DFT results

Calculations on the (110) surface of MnNiSn [F-43m] (6.1 Å film) with r²SCAN+rVV10 yield a density of electronic states g(E) within roughly 0.2 eV on either side of the Fermi level of 0.487 states/eV per atom and a maximum local spin moment of 4.155 μ_B.

With r2SCAN, we obtain for the (110) surface plane of monoclinic Zr6C3O2 [C2/m] (9.4 Å thick layer) a density of electronic states g(E) within roughly 0.2 eV on either side of the Fermi level of 0.484 states/eV per atom.

Calculations on an ultrathin sheet of monoclinic ZrSnSe4 [C2/m] (2-layer-thick film) with WC yield a density of electronic states g(E) within roughly 0.2 eV on either side of the Fermi level of 0.265 states/eV per atom.

Calculations on the (010) surface plane of orthorhombic Ti5In [Amm2] (5.9 Å thick layer) with PBEsol (remark: doubtful: the cells may differ in a second way, such as a distortion that only some of them made, so their differences needn't come from the stated change) yield a density of electronic states g(E) within roughly 0.2 eV on either side of the Fermi level of 1.545 states/eV per atom.